Computed values

Task: estimate the r²SCAN+rVV10 result for Al<sub>2</sub>Ga<sub>3</sub>InSb<sub>6</sub> (space group Cm, monoclinic) (remark: doubtful: the cells may differ in a second way, such as a distortion that only some of them made, so their differences needn't come from the stated change).
Answer: density of states within about 0.4 eV of the Fermi energy 0.361 states/eV per atom

Q: What does HSE06@PBE give for the (11-20) surface plane of wurtzite cadmium(II) telluride (space group P6<sub>3</sub>mc, hexagonal) (13.8 Å thick film)?
A: The electron affinity is 3.66 eV.
Experimentally, CdTe (zinc blende, F-43m) has an electron affinity of 4.28 eV (300 K).

Q: What does PBE+D3(BJ) give for Bi<sub>3</sub>S<sub>2</sub>SbSeTe<sub>3</sub> (space group Cm, monoclinic)?
A: The hole conductivity effective mass (directional harmonic mean) is 0.225 m₀ and the energy of mixing ΔE<sub>mix</sub> (reference states: Bi<sub>3</sub>SbS<sub>3</sub>Te<sub>3</sub> and Bi<sub>3</sub>SbSe<sub>3</sub>Te<sub>3</sub>, both in space group Cm) is -2.407 meV/atom.

Task: estimate the LAK result for a thin (010)-oriented layer of SrCl<sub>2</sub> (strontium dichloride) (thickness of about 13 Å, with substitution of the outermost Cl by I).
Answer: ionization potential (IP) 6.94 eV